GaN(10-10), with one F on each top Ga and one H on each top N, Mo atom (in Cl2MoO2; bonded to 2 O and 2 Cl, and to 2 F of the surface) of reacted MoO2Cl2 (turned into Cl2FMoO2 (with F from the slab, on F and Ga)), adsorbed at an areal density of 1.01/nm² by PBEsol ΔSCF on r2SCAN+rVV10 geometries (remark: not checked against measurements; other products may be lower; less sure, as electrons probably drifted into a level that the hole pulls down; less sure for a transition metal in a compound) → chemical shift of the molybdenum 3d5/2 binding energy relative to Mo with 2 O and 2 Cl neighbours in MoO2Cl2 vapour -0.72 eV
pristine Al(111), Mo atom (in C6MoO5; bonded to 6 C) of reacted Mo(CO)6 (split into C6MoO5 (on Al) and O (on Al)), adsorbed at an areal density of 0.91/nm² by RPBE ΔSCF on r2SCAN+rVV10 geometries (remark: not checked against measurements; other products may be lower; less sure for a transition metal in a compound) → Mo 3d5/2 core-level shift vs. Mo bonded to 6 C in gaseous molybdenum hexacarbonyl (adsorbate-free surface work function added) -2.76 eV
Si(100)-(2×1):H,OH with one of each on every dimer and all OH along the same edge of the row, Mo atom (in C12H31MoN4; bonded to 4 N, and to O of the surface) of reacted Mo(NtBu)2(NMe2)2 (turned into C12H31MoN4 (with H from the slab, on O)), adsorbed at an areal density of 0.42/nm² by HSE06 ΔSCF on r2SCAN+rVV10 geometries (remark: not checked against measurements; the surface is metastable, as it has a lower form; other products may be lower; less sure, as electrons probably drifted into a level that the hole pulls down; less sure for a transition metal in a compound) → core-level Mo 3d5/2 binding-energy shift (relative to Mo bonded to 4 N in gaseous Mo(NtBu)2(NMe2)2) -0.11 eV
HfO2 (amorphous, 6.7 surface F per nm²), Mo atom (bonded to 6 F, and to O of the surface) of intact adsorbed MoF6, adsorbed at an areal density of 0.84/nm² by HSE06 ΔSCF on r2SCAN+rVV10 geometries (remark: not checked against measurements; one small patch, and a learned potential made the glass; the surface is metastable, as it has a lower form; a bond of the surface opens; less sure, as electrons probably drifted into a level that the hole pulls down; less sure for a transition metal in a compound) → Mo 3d5/2 chemical shift referenced to the molybdenum atom bonded to 6 F in the free MoF6 molecule -3.57 eV
pristine Ta(110), Mo atom (in C5MoO5; bonded to 5 C, and to 2 Ta of the surface) of the adsorbed product of the step Mo(CO)6 → Mo(CO)5* + CO*, adsorbed at an areal density of 0.81/nm² by PBEsol ΔSCF on r2SCAN+rVV10 geometries (remark: not checked against measurements; the product may have lower forms; less sure for a transition metal in a compound) → Mo 3d5/2 core-level shift vs. Mo bonded to 6 C in gaseous molybdenum hexacarbonyl (adsorbate-free surface work function added) -2.10 eV
hydroxylated (010) surface of β-Ga2O3 with OH densities of 5.8 nm⁻² (terminal) and 5.8 nm⁻² (bridging), Mo atom (in F6Mo; bonded to 6 F, and to O of the surface) of reacted MoF6 (split into F5MoO (with O from the slab, on Ga) and F (on Ga)), adsorbed at an areal density of 0.73/nm² by HSE06 ΔSCF on r2SCAN+rVV10 geometries (remark: not checked against measurements; other products may be lower; less sure, as electrons probably drifted into a level that the hole pulls down; less sure for a transition metal in a compound) → Mo 3d5/2 chemical shift referenced to the molybdenum atom bonded to 6 F in the free MoF6 molecule -4.43 eV
clean CoSi2(111) surface with Si–Co–Si trilayer termination, Mo atom (bonded to 5 Cl, and to Si and Co of the surface) of intact adsorbed MoCl5, adsorbed at an areal density of 0.91/nm² by PBEsol ΔSCF on r2SCAN+rVV10 geometries (remark: not checked against measurements; at best metastable, as a reacted form is lower; about the mean of a spin-split line; less sure for a transition metal in a compound) → Mo 3d5/2 core-level shift vs. Mo bonded to 6 C in gaseous molybdenum hexacarbonyl (adsorbate-free surface work function added) -1.43 eV